InGaZnO₄ (amorphous, low density, 4.75 g/cm³), In atom (bonded to 4 O at 2.02 to 2.09 Å), undefected host, quenched structure no. 8 / LAK on r2SCAN geometries (remark: such values missed their lab check, which had only other elements; a learned potential made the glass) / quadrupole coupling C_Q of ¹¹⁵In -215 MHz